Computed values

HF with added CF₃CO₂H (10000 Pa, 250 °C) | B3LYP-D3(BJ) saddle energies with OrbMol vibrations in Eyring rates (remark: the pressure is the additive's, beside 1,000 Pa of HF) | branching fraction of the additive-assisted channel in nitride etching: 0.98 | log10 etch rate (nitride, nm/min): -1.29 | log10 of the nitride selectivity: 4.40